Formula & Symmetry & Theory & Mean atomic volume [A^3/atom] \\
\hline
Sc$_2$ZrN & Immm & r2SCAN & 18.4 \\
K$_3$PaO$_4$ & Cmmm & r2SCAN & 18.2 \\
Sr2PdSn & Amm2 & r2SCAN & 32.2 \\
Rh2IrPt9 & P4/mmm & r2SCAN & 14.9 \\